Calculated properties

* monoclinic ZrO2, S_O, in its lowest form at each charge: HSE06 hybrid DFT (remark: not checked against measurements) V_rel (q = 0) 3.6 Å^3, strain derivative of the formation energy in charge state 0 under tensile biaxial strain in the (001) plane -280 meV/%, slope of defect formation energy vs. axial tensile strain, uniaxial stress in the [100] direction, q = 0 -2 meV/%
* c-BAs, Co_B, in its lowest form at each charge: r2SCAN meta-GGA (remark: not checked against measurements) V_rel (q = 0) 10.4 Å^3, minimum dE_f/dε over defect orientations for biaxial tensile strain in the (001) plane, charge state 0 -224 meV/%, maximum dE_f/dε over defect orientations for biaxial tensile strain in the (001) plane, charge state 0 -99 meV/%, dE_f/dε for uniaxial stress ∥ [110] (ε > 0 in tension, q = 0, min. over orientations) -110 meV/%, highest slope of formation energy vs. tensile strain among defect orientations, uniaxial stress along [110], charge 0 -48 meV/%